r2SCAN gives Ba2IrO4 [I4/mmm] (biaxial ε_∥ = -0.5%, (110) plane) an out-of-plane strain normal to (110) of 0.377 %.
r2SCAN gives Bi2O2Te [I4/mmm] (biaxial ε_∥ = +1.6%, (110) plane) an out-of-plane strain normal to (110) of -0.931 %.